Task: estimate the DFT (PBEsol) result for SrYAgSSe2 in Cmcm.
Answer: m_e* 0.64 m_e

Q: What does mBEEF give for an indium-for-magnesium substitution (InMg) in Mg2Ni3As in P6_3/mmc (substituted fraction x = 1/12)?
A: The D(E) averaged from about 0.4 eV below to about 0.4 eV above E_F is 0.475 states/eV per atom.

Task: estimate the DFT (PBEsol) result for a (0 0 1)-oriented Ag2Cu surface in Fmmm (16.4 Å thick).
Answer: D(E) averaged from about 0.2 eV below to about 0.2 eV above E_F 0.279 states/eV per atom

Q: What does r2SCAN meta-GGA give for a cadmium-for-molybdenum substitution (CdMo) in MoP2 in Cmc2_1 (substituted fraction x = 1/12)?
A: The ΔE_sub is 4.3 eV.